Crystal	Case	Method	Remark	Result
amorphous Si3N4 with 4.3 NH2 and 4.3 NH per nm²	reaction N-H* + Ru(tmm)(CO)3 → N-Ru(CO)3(tmm·H)* (Ru(tmm)(CO)3 = tricarbonyl(trimethylenemethane)ruthenium) at a full inhibitor layer of butanoic acid (bound by nPrCOOH + NH2* → C4H7O2* + NH3; 4.3 per nm²), 1.16 nm² cell, gas at 10 Pa	transition-state theory on ωB97M-V//r2SCAN+rVV10	not checked against measurements; from a constrained structure, not a true saddle; its edge-sharing tetrahedra may be unusually reactive; one patch of a glass that a learned potential made; the product can fall back, so it assumes a further step that takes 1 s; the slab has a lower form; the true top may be higher; with estimated vibrations	log10 of the site-normalized net reaction rate in s⁻¹ at 150 °C, with competing channels neglected -31.3; log10 of the site-normalized net reaction rate in s⁻¹ at 250 °C, with competing channels neglected -27.9; log10 of the site-normalized net reaction rate in s⁻¹ at 350 °C, with competing channels neglected -25.6
amorphous SiO$_2$ surface with an OH density of 4.1 nm⁻²	reaction O-H* + Ru(tmm)(CO)3 → O-Ru(CO)3(tmm·H)* (Ru(tmm)(CO)3 = tricarbonyl(trimethylenemethane)ruthenium) at a full inhibitor layer of butyl(dimethylamino)dimethylsilane (bound by SiMe2(nBu)(NMe2) + H* → SiC6H15* + C2H7N; 2.1 per nm²), less one molecule per cell,, 1.45 nm² supercell, gas pressure 10 Pa	transition-state theory on rev-vdW-DF2//r2SCAN+rVV10	not checked against measurements; from a constrained structure, not a true saddle; one patch of a glass that a learned potential made; the product can fall back, so it assumes a further step that takes 1 s; the slab has a lower form; with estimated vibrations	log10 of the site-normalized net reaction rate in s⁻¹ at 150 °C, with competing channels neglected -10.3; log10 of the site-normalized net reaction rate in s⁻¹ at 250 °C, with competing channels neglected -11.0; log10 of the site-normalized net reaction rate in s⁻¹ at 350 °C, with competing channels neglected -11.5
amorphous Al$_2$O$_3$ surface with an OH density of 7.2 nm⁻²	reaction RuCpEt(CO)2 → Ru(C5H5)Et(CO)* + CO (RuCpEt(CO)2 = dicarbonyl(cyclopentadienyl)(ethyl)ruthenium), 1.11 nm² supercell, gas pressure 10 Pa	transition-state theory on optB88-vdW//r2SCAN+rVV10	r2SCAN+rVV10 missed its lab check on sticking probabilities; includes a surface proton's move; one patch of a glass that a learned potential made; the slab has a lower form; with estimated vibrations	log10 of the site-normalized net reaction rate in s⁻¹ at 150 °C, with competing channels neglected -13.4; log10 of the site-normalized net reaction rate in s⁻¹ at 250 °C, with competing channels neglected -11.2; log10 of the site-normalized net reaction rate in s⁻¹ at 350 °C, with competing channels neglected -9.7; log10 of the site-normalized net reaction rate in s⁻¹ at 450 °C, with competing channels neglected -8.6
bare Ru(0001)	reaction HfCpCl3 → Hf(C5H5)Cl2* + Cl* (HfCpCl3 = trichloro(cyclopentadienyl)hafnium) at a full inhibitor layer of acetic acid (bound by AcOH → C2H3O2* + ½ H2; 7.6 per nm²), 1.57 nm² cell, gas at 10 Pa	transition-state theory on r2SCAN+rVV10	not checked against measurements; from a constrained structure, not a true saddle; the final products' energy is unknown; the inhibitors move aside, over an unknown barrier; with estimated vibrations	log10 of the site-normalized net reaction rate in s⁻¹ at 150 °C, with competing channels neglected -62.2; log10 of the site-normalized net reaction rate in s⁻¹ at 250 °C, with competing channels neglected -50.7; log10 of the site-normalized net reaction rate in s⁻¹ at 350 °C, with competing channels neglected -42.9